Computed values

We ran revTPSS on the point defect V_Te^{×} (site 1 of 2) in CsCrTe2 (R3m, rhombohedral) (28-atom cell, from the pure elements) (remark: doubtful: it includes the strain energy of another functional's geometry) and found that its formation energy is 2.38 eV. When the point defect Cu_i^{×} in Ge3Sb2SeTe5 (Cm, monoclinic) (33-atom cell, from the pure elements) is calculated with rVV10, the formation energy is 1.08 eV.